Calculated properties

compound  case  method  remark  log10 of the net rate per site in s⁻¹ at 250 °C, ignoring competing reactions  log10 of the net rate per site in s⁻¹ at 400 °C, ignoring competing reactions  log10 of the net rate per site in s⁻¹ at 550 °C, ignoring competing reactions
amorphous Si3N4 surface with 4.3 NH2 nm⁻² and 4.3 NH nm⁻²  reaction [C7H5O2]* + MoCl5 → Cl* + [C7H5O2]MoCl4 at a full inhibitor layer of benzoic acid (bound by PhCOOH + NH2* → C7H5O2* + NH3; 4.3 per nm²), less one molecule per cell,, 1.16 nm² surface unit cell, gas-phase pressure of 10 Pa  transition-state theory on r²SCAN+rVV10  not checked against measurements; its edge-sharing tetrahedra may be unusually reactive; one patch of a glass that a learned potential made; the slab has a lower form; with estimated vibrations  -17.5  -14.1  -11.8
amorphous SiO2 with 4.1×10¹⁴ OH/cm²  reaction O-[C5H15N2Si]* + MoO2Cl2 → O-MoOCl2(O[C5H15N2Si])* at a full inhibitor layer of tris(dimethylamino)(methyl)silane (bound by SiMe(NMe2)3 + H* → SiC5H15N2* + C2H7N; 1.4 per nm²), 1.45 nm² surface unit cell, gas-phase pressure of 10 Pa  transition-state theory on r²SCAN+rVV10  not checked against measurements; a higher saddle may lie on the way; an unconfirmed saddle; one patch of a glass that a learned potential made; other bonds change too; the product can fall back, so it assumes a further step that takes 1 s; the slab has a lower form; with estimated vibrations  -4.9  -7.1  -8.4